compound	space group	system	theory	remark	result
Nb4N3	I4/mmm	vacancy-mediated migration of rhenium, on Nb's site, paired with a vacancy of Nb	optB86b-vdW on r2SCAN geometries	not checked against measurements	solute–vacancy binding enthalpy at 0 K (positive when the pair is bound) 0.16 eV
NH2NH adsorbed on Ru(0001) already carrying 9.8 CO adsorbates per square nanometre	-	1.02 nm² cell	rev-vdW-DF2	-	net adsorbate charge (Bader partitioning of the electron density) -0.09 e; ΔΦ (after minus before adsorption) -0.51 eV; highest harmonic vibrational frequency of the adsorbate 3304 cm⁻¹
Tl-substituted ZnO (P63mc, Zn-site dopant fraction 6.25%, dopant concentration 2.6×10²¹ cm⁻³)	-	periodic array of neutral dopants, at the undoped r2SCAN lattice, no spin-orbit coupling	TASK on r2SCAN geometries	not checked against measurements; its carriers are neither clearly free nor bound	calculated band center of the majority-spin Tl s states within the gap relative to E_VBM 1.82 eV; calculated lower band edge of the majority-spin Tl s defect band within the gap, above E_V 0.91 eV; calculated top of the majority-spin-channel Tl s defect band in the gap, referenced to the VBM 2.11 eV; occupation of the in-gap Tl s level in the majority-spin channel 78 %; Tl-projected weight of the majority-spin Tl s level within the bandgap 35 %
NO on Cl-terminated Si0.5Ge0.5(100)-(2×1), with one Cl per dimer atom	-	coverage 0.82 per nm², reacted: its N on 1 Ge and 1 Si, its O on 1 Si, inserted into a surface bond, and in the surface 2 Ge-Si bonds opened	rev-vdW-DF2//r2SCAN+rVV10	not checked against measurements; one random arrangement of the alloy; other products may be lower	energy of reactive adsorption from the gas phase, negative for exothermic adsorption -1.02 eV